Calculated properties

LaGaO3 (Imma), +1.5% uniaxial strain along [001], other dimensions held; PBE; mean distance to the nearest neighbour 2.097 Å; shortest distance from La to its first shell of neighbours 2.406 Å; longest distance from La to its first shell of neighbours 2.520 Å
NiCoPt6Si8 (Cm), ε_biax = +3% in the (001) plane, all other strains zero; PBEsol; mean distance to the nearest neighbour 2.385 Å; shortest distance from Si to its first shell of neighbours 2.336 Å; longest distance from Si to its first shell of neighbours 2.996 Å
Cu2SbI (P3m1), at the lattice parameters of Cu2SbBr; PBE+D3(BJ); mean distance to the nearest neighbour 2.503 Å; mean distance from the I site to its first shell of neighbours 2.715 Å
Ru2NbTi (Pmma), ε_biax = +2% in the (001) plane, all other strains zero; PBE; mean distance to the nearest neighbour 2.679 Å; shortest distance from Ru to its first shell of neighbours 2.644 Å; longest distance from Ru to its first shell of neighbours 3.141 Å
Al2TeSe (P-6m2), strained +1.5% in shear between [11-20] and [0001]; PBE+D3(BJ); mean distance to the nearest neighbour 2.547 Å; shortest distance from Se to its first shell of neighbours 2.503 Å; longest distance from Se to its first shell of neighbours 2.504 Å
SnSSe, 2D sheet, in-plane strain: -1.2%, biaxial; PBEsol; mean distance to the nearest neighbour 2.614 Å; height between the outermost atoms 3.093 Å; shortest distance from Sn to its first shell of neighbours 2.583 Å; longest distance from Sn to its first shell of neighbours 2.674 Å
AlTi3C2 MAX phase, [11-20] axis strained by +3%, remaining dimensions unchanged; PBE; mean distance to the nearest neighbour 2.238 Å; shortest distance from C to its first shell of neighbours 2.076 Å; longest distance from C to its first shell of neighbours 2.232 Å
Y2Re4SiGeC2 (Amm2), +2.4% biaxial strain in the (001) plane, other dimensions held; PBE; mean distance to the nearest neighbour 2.241 Å; shortest distance from Y to its first shell of neighbours 2.800 Å; longest distance from Y to its first shell of neighbours 3.457 Å
TiHfPb2O6 (Pmm2), ε_biax = +2.4% in the (001) plane, all other strains zero; PBEsol; mean distance to the nearest neighbour 2.054 Å; shortest distance from Hf to its first shell of neighbours 1.994 Å; longest distance from Hf to its first shell of neighbours 2.202 Å
Al2Ga2AsSb3 (R3m), ε_biax = -1.5% in the (0001) plane, all other strains zero; PBEsol; mean distance to the nearest neighbour 2.558 Å; shortest distance from As to its first shell of neighbours 2.450 Å; longest distance from As to its first shell of neighbours 2.532 Å
ZnMgSi2N4 (Pc), [010] axis strained by +2.4%, remaining dimensions unchanged; PBEsol; mean distance to the nearest neighbour 1.835 Å; shortest distance from N to its first shell of neighbours 1.749 Å; longest distance from N to its first shell of neighbours 1.788 Å
MnCuMg14O16 (P4/mmm), ε_biax = -2.4% in the (001) plane, all other strains zero; PBEsol; mean distance to the nearest neighbour 2.040 Å; shortest distance from Mn to its first shell of neighbours 2.056 Å; longest distance from Mn to its first shell of neighbours 2.098 Å
ScBN2 (R3m), on the lattice of InBN2; PBEsol; mean distance to the nearest neighbour 1.722 Å; mean distance from the Sc site to its 4 nearest neighbours 2.042 Å
LuF3 (Pm-3m), at the lattice parameters of ScF3; PBE; mean distance to the nearest neighbour 2.035 Å; mean distance from the Lu site to its 6 nearest neighbours 2.035 Å
CuNiCo2 (Pmm2), ε_biax = -3.6% in the (001) plane, all other strains zero; PBEsol; mean distance to the nearest neighbour 2.372 Å; shortest distance from Ni to its first shell of neighbours 2.372 Å; longest distance from Ni to its first shell of neighbours 2.440 Å
PbCl2-type CdF2, at the lattice parameters of CaF2; PBE; mean distance to the nearest neighbour 2.312 Å; mean distance from the Cd site to its 7 nearest neighbours 2.354 Å
AgMo2Te4 (Fd-3m), at the lattice parameters of Cr2AgTe4; PBEsol; mean distance to the nearest neighbour 2.644 Å; mean distance from the Mo site to its 6 nearest neighbours 2.724 Å
AlY3N4 (P3m1), at the lattice parameters of In3AlN4; PBEsol; mean distance to the nearest neighbour 2.034 Å; mean distance from the Y site to its 4 nearest neighbours 2.146 Å
α-quartz SiO2, [11-20] axis strained by +2%, remaining dimensions unchanged; PBEsol; mean distance to the nearest neighbour 1.621 Å; shortest distance from Si to its first shell of neighbours 1.621 Å; longest distance from Si to its first shell of neighbours 1.625 Å
Ti2AlKO6 (P4/mmm), at the lattice parameters of KScTi2O6; PBE; mean distance to the nearest neighbour 2.059 Å; mean distance from the Al site to its 12 nearest neighbours 2.567 Å
Fe2PCl (P4mm), at the lattice parameters of Mn2PCl; rev-vdW-DF2; mean distance to the nearest neighbour 2.262 Å; mean distance from the Fe site to its 4 nearest neighbours 2.274 Å
Sn3Ge3N8 (R3), -2.4% biaxial strain in the (0001) plane, other dimensions held; PBEsol; mean distance to the nearest neighbour 1.886 Å; shortest distance from Sn to its first shell of neighbours 1.983 Å; longest distance from Sn to its first shell of neighbours 2.029 Å
Y2Se3, 2D sheet; PBE; mean distance to the nearest neighbour 2.815 Å; height between the outermost atoms 6.481 Å; lattice constant a 4.151 Å; mean distance from the Y site to its 6 nearest neighbours 2.901 Å
TiPbO3 (Pm-3m), at the lattice parameters of PbSnO3; PBE; mean distance to the nearest neighbour 2.234 Å; mean distance from the Ti site to its 6 nearest neighbours 2.063 Å